According to LAK, a neutral titanium monovacancy (6-fold site) in barium strontium titanium oxide BaSrTi2O6 (space group P4mm, tetragonal) (40-site supercell, all Δμ = 0 relative to the elemental phases) (remark: doubtful: it includes the strain energy of another functional's geometry) has an energy of formation of 15.65 eV. According to SevenNet-0 (machine-learned potential), a neutral Ti vacancy in TiMo3N4 (space group P-6m2) (32-atom cell, from the pure elements) has an energy of formation of 3.07 eV. At the DFT-PBE level, a neutral vanadium monovacancy in yttrium vanadium oxide YVO4 (space group I4_1/amd, tetragonal) (36-site supercell, all Δμ = 0 relative to the elemental phases) (remark: doubtful: it includes the strain energy of another functional's geometry) shows an energy of formation of 12.29 eV. At the MACE-MPA-0 (machine-learned potential) level, a neutral monovacancy in C (space group Fd-3m, cubic) (54-site supercell, all Δμ = 0 relative to the elemental phases) shows an energy of formation of 4.51 eV. Experimentally, C (graphite, P63/mmc) has a vacancy formation energy of 7 eV (experimental estimate). At the DFT-PBE level, a neutral Mg-on-S antisite (site 4 of 6) in MgCd3Zn2S6 (space group P3m1) (36-atom cell, from the pure elements) shows an energy of formation of 5.54 eV. At the SevenNet-l3i5+D3(BJ) (machine-learned potential) level, a neutral aluminum-on-arsenic antisite defect in Al2AsSb (space group P3m1, trigonal) (36-site supercell, all Δμ = 0 relative to the elemental phases) shows an energy of formation of 2.48 eV. At the DFT (r2SCAN) level, a neutral gallium-on-phosphorus antisite defect in Al2Ga2N2AsP (space group P2, monoclinic) (32-site supercell, all Δμ = 0 relative to the elemental phases) shows an energy of formation of 2.22 eV. At the DFT (r2SCAN) level, a neutral boron monovacancy in GaBP2 (space group R3m, rhombohedral) (28-site supercell, all Δμ = 0 relative to the elemental phases) shows an energy of formation of 1.64 eV. At the MACE-MPA-0 (machine-learned potential) level, a neutral N vacancy (site 2 of 8) in GeSi2N4 (space group Pm) (28-atom cell, from the pure elements) shows an energy of formation of 3.49 eV. At the DFT (LDA) level, a neutral Zn vacancy in MgCd2ZnO4 (space group Amm2) (32-atom cell, from the pure elements) (remark: doubtful: it includes the strain energy of another functional's geometry) shows an energy of formation of 6.45 eV. At the MACE-MPA-0+D3(BJ) (machine-learned potential) level, a neutral S-on-Al antisite in GaAlS3 (space group R3c) (40-atom cell, from the pure elements) shows an energy of formation of 4.49 eV. At the SevenNet-0 (machine-learned potential) level, a neutral N vacancy (site 1 of 2) in Hf5CN4 (space group R-3m) (30-atom cell, from the pure elements) shows an energy of formation of 3.52 eV. According to DFT-PBE, a neutral Ti vacancy in TiWAl6 (space group P4/mmm) (32-atom cell, from the pure elements) has an energy of formation of 2.70 eV. According to SevenNet-0 (machine-learned potential), a neutral nitrogen monovacancy in zincblende GaN (space group F-43m, cubic) (32-atom host supercell, Ga-rich regime) has an energy of formation of 3.27 eV. According to DFT (r2SCAN), a neutral germanium-on-silicon antisite defect (site 3 of 4) in Si4CGe3 (space group R3m, rhombohedral) (32-site supercell, all Δμ = 0 relative to the elemental phases) has an energy of formation of 0.43 eV. At the DFT-PBE level, a neutral silicon monovacancy (site 3 of 4) in Ge3Si7 (space group C2, monoclinic) (30-atom host supercell, Ge-rich regime) shows an energy of formation of 3.23 eV. At the MACE-MPA-0+D3(BJ) (machine-learned potential) level, a neutral oxygen monovacancy (site 5 of 6) in hafnium zirconium oxide HfZr3O8 (space group Pmm2, orthorhombic) (24-site supercell, all Δμ = 0 relative to the elemental phases) shows an energy of formation of 5.87 eV. According to revTPSS, a neutral phosphorus monovacancy in AlB2N2P (space group Imm2, orthorhombic) (30-site supercell, all Δμ = 0 relative to the elemental phases) (remark: doubtful: it includes the strain energy of another functional's geometry) has an energy of formation of -1.31 eV. According to PET-OMat-S (machine-learned potential), a neutral silicon monovacancy in lanthanum ruthenium silicide LaRu2Si2 (space group I4/mmm, tetragonal) (25-site supercell, all Δμ = 0 relative to the elemental phases) has an energy of formation of 4.40 eV. At the revPBE level, neutral copper in an interstitial position in tin silicide Sn5Si7 (space group P1, triclinic) (24-atom host supercell, Sn-rich regime) (remark: doubtful: it includes the strain energy of another functional's geometry) shows an energy of formation of 1.20 eV. At the DFT-PBEsol level, a neutral rubidium interstitial in AuRbIBr2 (space group P-1, triclinic) (30-site supercell, all Δμ = 0 relative to the elemental phases) shows an energy of formation of -2.01 eV. At the PET-OMat-S (machine-learned potential) level, a neutral indium monovacancy (site 2 of 2) in indium gallium aluminum nitride InGaAlN3 (space group P3m1, trigonal) (36-site supercell, all Δμ = 0 relative to the elemental phases) shows an energy of formation of 5.46 eV. At the rev-vdW-DF2 level, a neutral thorium monovacancy in ThGeSe (space group I4/mmm, tetragonal) (30-site supercell, all Δμ = 0 relative to the elemental phases) (remark: doubtful: it includes the strain energy of another functional's geometry) shows an energy of formation of 4.98 eV. According to DFT (r2SCAN), a neutral tellurium-on-sulfur antisite defect in Cd3SSeTe (space group P3m1, trigonal) (24-site supercell, all Δμ = 0 relative to the elemental phases) (remark: doubtful: it includes the strain energy of another functional's geometry) has an energy of formation of 0.26 eV.